Simulation summary

orthorhombic Y2FeIrGa4 (Amm2, #38), neutral Ir_Y (next to 2 Fe, 10 Ga, 3 Ir and 2 Y), 32-atom host supercell / r2SCAN+rVV10 (remark: not the ground state) / mean density of states in a window of roughly ±0.4 eV centred on EF 0.483 states/eV per atom / spin polarisation near the Fermi level -16.10 % / net magnetic moment of the simulation cell (spin only) 9.568 μ_B / maximum spin magnetic moment on a single atom 2.661 μ_B
hexagonal Zr4GaGeC2 (P-6m2, #187), neutral Vac_C, 32-atom host supercell / r²SCAN / mean density of states in a window of roughly ±0.4 eV centred on EF 0.404 states/eV per atom